Simulation summary

| Compound | Space group | Case | Theory | Remark | Result |
|---|---|---|---|---|---|
| reaction 8 Al(C2H5)3(g) + RuCl2(CO)3(g) → RuAl6(s) + 2 AlCl(g) + 12 C2H4(g) + 12 C2H6(g) + 3 CO(g) | - | - | rev-vdW-DF2 | this method missed its lab check, putting depositions too far uphill | electronic reaction energy 2.35 eV; reaction free energy with each gas at 1 bar (200 °C) -10.43 eV; reaction free energy with each gas at 1 bar (300 °C) -12.91 eV; reaction free energy with each gas at 1 bar (400 °C) -15.32 eV |
| bare TiN(100) | - | Cl atom (bonded to Mo) of intact adsorbed MoCl5, coverage 0.86 per nm² | RPBE ΔSCF on r²SCAN+rVV10 geometries | not checked against measurements; may be in another magnetic state; a charge-transfer final state, so the main line may lie higher | core-level Cl 2p3/2 binding-energy shift (relative to Cl bonded to H in gaseous HCl, after adding the adsorbate-free surface's work function) -7.48 eV |
| substitutional Si at the Al site of the Σ5 (310)[001] symmetric tilt grain boundary in CsCl-type NiAl | - | Al substitutional site, 1.9 Å off the boundary plane, 1 solute/0.78 nm² | r²SCAN | not checked against measurements | segregation energy from a substitutional site in bulk NiAl (negative if bound) -0.06 eV |
| isolated Ru adatom on the bare RuO2(110) surface | - | non-reacted adsorption configuration | GGA-PBEsol | the same calculation in r2SCAN+rVV10 missed its lab check; the slab's magnetism may be an artefact | binding energy against the free atom (positive if bound) 4.70 eV |
| elementary step Rh(PF3)3* + * → Rh(PF3)2* + PF3* on Rh(111) | - | - | rev-vdW-DF2 | this method missed its lab check; a bond is so stretched that an adsorbate may be little more than its pieces; the path may not begin at the reactant's pose; no saddle, as the path falls straight to the products; the top lies below the separated reactants or products | energy of the proposed path's top above the adsorbed reactant -0.01 eV |
| TiN(111) bearing a full monolayer of O on the next N sites, one third of them capped with H, vs. amorphous SiO2 at 4.1 OH/nm² | - | initial uptake of tricarbonyl(trimethylenemethane)ruthenium with no inhibitor, precursor pressure at the surface 10 Pa | transition-state theory on optB88-vdW//r²SCAN+rVV10 (no better than guessing on published processes) | r2SCAN+rVV10 missed its lab check on sticking probabilities; first steps on ideal surfaces, not a film's selectivity; one patch of a glass that a learned potential made; the limits are for a further step that takes 1 s or no time; the reference surface relaxed to a lower form; the slab has a lower form; this approach missed its lab check on selectivity; uptake on oxidised TiN may be too low | lower limit of log10 of the uptake rate on oxidised TiN over that on SiO2 (250 °C) -6.6; lower limit of log10 of the uptake rate on oxidised TiN over that on SiO2 (350 °C) -7.0; upper limit of log10 of the uptake rate on oxidised TiN over that on SiO2 (250 °C) -4.3; upper limit of log10 of the uptake rate on oxidised TiN over that on SiO2 (350 °C) -1.2 |
| Sb_W in a-WN | - | averaged over sites | r²SCAN | not checked against measurements; a learned potential made the glass; only 2 sites gave a value; sites were chosen for an easy hop of the host's atom | barrier to hop into a neighbouring W vacancy 0.61 eV |
| the reaction CH3NHCH2* → CH3NHCH* + H* on Ru(0001) | - | - | rev-vdW-DF2 | not checked against measurements | reaction energy (each species adsorbed separately) -0.23 eV |
| α-Al2O3 | R-3c | interstitial O, net spin 1 μB at charge -1 and 0 μB at charge -2 | HISS | one charge is never the lowest (negative U); such values missed their lab check | vertical emission energy if radiative (electron capture at charge -1) 1.92 eV; vertical photoionization energy (electron release from charge -2) 8.13 eV; vertical emission energy if radiative (hole capture at charge -2) 1.31 eV; vertical photoionization energy (hole release from charge -1) 7.53 eV |
| vacancy-compensated Ga-doped Pca2₁ ZrO2, Ga on 6.25% of cation sites and vacancies on 1.56% of O sites | - | film orientation (111), 0% biaxial strain, Zr30Ga2O63 simulation cell, one quasi-random structure | r²SCAN+rVV10 | not checked against measurements | lattice constant a 5.264 Å; lattice constant b 5.050 Å; lattice constant c 5.071 Å |
| iPrOH adsorbed on bare Si(100), with buckled dimers (p(2×2)) | - | coverage 0.85 per nm², intact | r²SCAN+rVV10 | - | shortest bond from adsorbate O to surface Si 1.86 Å; largest change in C-O bond length on adsorption 0.071 Å; largest change in C-C bond length on adsorption -0.015 Å |
| the gas-phase dissociative electron attachment e⁻ + SnCl3(NCO) → SnCl2(NCO) + Cl⁻ | - | - | ωB97M-V//ωB97X-D3(BJ) | not checked against measurements | thermochemical threshold energy at 0 K 0.01 eV |